Computed values

C4H4Cl2HgN2 [C2/c]; r²SCAN+D3(BJ); Cl-site bond length averaged over the 10 nearest neighbours: 3.002 angstrom
Al5BNP3As2 [Pm]; PET-OMAD-S (machine-learned potential); ΔHf: -0.40 eV per atom
Sc3CoAg2 [P4/mmm]; GGA-PBEsol; volume per atom: 17.7 Å3/atom
Ge2PbSe2Te2 [C2/m]; r²SCAN+rVV10 (remark: doubtful: it includes the strain energy of another functional's geometry); ΔHf: -0.05 eV per atom
Cd4AgAl3 [P4/mmm]; AM05; volume per atom: 18.5 Å3/atom
Zr2WTi2C5 [R-3m], under 16 GPa pressure; HSE12s; volume per atom: 10.5 Å3/atom
MnIr2Al3 [P4/mmm]; r²SCAN; net spin moment: 0.46 Bohr magnetons per atom
Na2BeSnP2 [P3m1]; SevenNet-l3i5 (machine-learned potential); ΔHf: -0.37 eV per atom
MgTl2CdF6 [P4/mmm]; DFT-LDA (remark: doubtful: it includes the strain energy of another functional's geometry); ΔHf: -2.53 eV per atom
Mo4Mn5CrNi2 [C2/m]; SevenNet-l3i5 (machine-learned potential); K0: 198 GPa
VNi7 [P-6m2], at the lattice parameters of HfNi7; r²SCAN (remark: doubtful); spin polarisation near the Fermi level: -71.75 %; largest single-site spin moment (m_max): 1.083 μB
VCr2InB4 [Pmmm]; r²SCAN+rVV10; calculated Eg: 0.00 eV